Calculated properties

Mg4Zn4TeSSe6 (space group Cm, monoclinic) was studied in DFT-PBEsol, where its electron effective mass m* equals 0.14 m_e.
CoC4N2H4F2 (space group Cmmm, orthorhombic) was studied in PBEsol+DMFT (remark: not the ground state), where its largest long-lived d-shell local moment in the paramagnetic state equals 2.899 μB and its max. instantaneous d moment equals 2.923 μB.
C6H3F5O3Se (space group P-1) (at 1 GPa) was studied in HSE06+D3(BJ), where its calculated direct band gap equals 4.771 eV.
Within PET-OMat-S (machine-learned potential), TiMnIrCu (space group P42/mmc) is found to have a C44 of 108.0 GPa, a Poisson's ratio νH in the Hill approximation of 0.294, an isotropic aggregate VP of 4.893 km s⁻¹, an isotropic aggregate VS of 2.643 km s⁻¹ and a Debye temperature from elastic wave velocities of 368.6 K.
Within DFT-PBEsol, ordered ScZn2.5Hg0.5 (space group Amm2, orthorhombic) (lattice parameters set to Sc2Zn5In values) is found to have an average DOS within approximately ±0.2 eV of the Fermi level of 0.492 states/eV per atom.
Within DFT-PBEsol, Hf3Nb2O10 (space group R-3m, rhombohedral) is found to have a volume of 10.4 Å³ per atom.
Within DSH, C10F8 (space group P21/c) (at 1.5 GPa) is found to have a calculated direct band gap of 5.765 eV.
Within r2SCAN+rVV10+SOC, Mg3RuPd2InGa2 (space group Amm2, orthorhombic) is found to have a volume of 16.7 Å³ per atom.